{"formula": "AsSbSc2Se6", "sg": "Pm, no. 6", "xc": "DFT (LDA)", "formation energy [eV/atom]": -0.9}
{"formula": "Ba2PdSe", "sg": "R-3m, no. 166", "xc": "MS2", "remark": "doubtful: it includes the strain energy of another functional's geometry", "formation energy [eV/atom]": -1.2}
{"formula": "AsIn7P6", "sg": "R3m, no. 160", "xc": "PET-MAD-S 1.6 (machine-learned potential)", "formation energy [eV/atom]": -0.4}
{"formula": "As4Ta3Y4Zr", "sg": "C2/m, no. 12", "xc": "DFT-PBEsol", "formation energy [eV/atom]": -0.9}
{"formula": "CaCl4Na2", "sg": "C2/m, no. 12", "xc": "r2SCAN+D3(BJ)", "formation energy [eV/atom]": -2.4}
{"formula": "ordered Ga1.5Al1.5NSb2", "sg": "P3m1, no. 156", "xc": "DFT (r2SCAN)", "formation energy [eV/atom]": 0.1}
{"formula": "AlCaLu2O", "sg": "P4/mmm, no. 123", "xc": "hybrid DFT (HSE06)", "formation energy [eV/atom]": -1.3}
{"formula": "Ag4Te4Ti", "sg": "I-42m, no. 121", "xc": "GAM", "formation energy [eV/atom]": -0.1}
{"formula": "BIn3N5Sc", "sg": "R3m, no. 160", "xc": "DFT (LDA)", "remark": "doubtful: it includes the strain energy of another functional's geometry", "formation energy [eV/atom]": -0.4}
{"formula": "ordered HgS0.2Se0.8", "sg": "I-4, no. 82", "xc": "DFT (r2SCAN)", "formation energy [eV/atom]": -0.2}
{"formula": "ordered Sc3Hf0.5Zr0.5Cu2", "sg": "I4/mmm, no. 139", "xc": "PET-OMat-S (machine-learned potential)", "formation energy [eV/atom]": -0.2}
{"formula": "CuIr2Nb", "sg": "P4/mmm, no. 123", "xc": "OFR2", "formation energy [eV/atom]": -0.4}